First-principles data

With r²SCAN, we obtain for tetragonal ordered ZnS0.5Te0.5 in P-4m2, No. 115 (+0.8% uniaxial deformation along [001]) a V/N of 24 Å³/atom.

Calculations on orthorhombic Rb2AuBr3Cl in Amm2, No. 38 with r²SCAN yield an a-axis lattice constant of 4.465 angstrom, a lattice constant b of 10.49 angstrom, a lattice constant c of 10.91 angstrom, a ρ of 4.178 g/cm3, a ⟨dNN⟩ of 2.771 angstrom and an average distance from Rb to its 8 nearest neighbors of 3.490 angstrom.